At the the study of a defect (r2SCAN, against HSE06's band edges, with one trapped carrier's self-interaction removed) level, selenium-site bismuth in AlAsSeZn (R3m) shows a defect formation energy E_f (E_F at midgap, most favorable chemical potentials) of 1.34 eV.

At the DFT (PBEsol) level, N9ScTi9(-121) surface (P-1) shows an E_vac − E_F of 2.86 eV.

According to r2SCAN meta-GGA, FeNi4(121) surface (I4/m) has a molecular H2O adsorption energy (DFT, r2SCAN) of -0.54 eV.

At the r2SCAN meta-GGA level, the (010) surface of Y2IrO6 (P212121) shows an ionization potential of 5.08 eV.

At the r2SCAN+rVV10 level, Cu2SnTe4Tl2(110) surface (Ibam) shows a specific surface energy of 0.31 J/m^2.

According to r2SCAN+rVV10, NTi4Zn2 (Fd-3m) has a formation energy per atom of -0.74 eV atom⁻¹.

At the r2SCAN meta-GGA level, LiTaTeO6 (R3) shows a G of 109 GPa and a modulus of elasticity of 253 GPa.

According to r2SCAN meta-GGA, N2ScZr (R-3m) has a formation energy per atom of -2.10 eV atom⁻¹.

At the r2SCAN+rVV10 level, ZnBeSe2 (Pna21) shows a Wulff shape flatness of 1.01, a mean surface energy of the equilibrium morphology of 0.657 J/m^2 and a ΔE_f (5 nm particle) of -0.765 eV atom⁻¹.

According to r2SCAN meta-GGA, O40SbSc15Sr16 (Cm) has a net spin moment of 0.00 μB/atom.

At the r2SCAN meta-GGA level, Co3SnTi2 (P-3m1) shows a maximum atomic magnetic moment μ_max of 1.43 μB, a saturation magnetisation μ_0M_s of 0.42 T, an abs(P(E_F)) of 100 % and a lowest energy among non-FM spin configurations, referenced to FM of 24 meV per magnetic atom.

At the the study of doping limits (r2SCAN+rVV10, against HSE06's band edges) level, Cd3HgTe4 (I-42m) shows an E_CBM − E_pin for n-type doping of -0.10 eV and a p-type dopability limit above the valence band edge of -0.22 eV.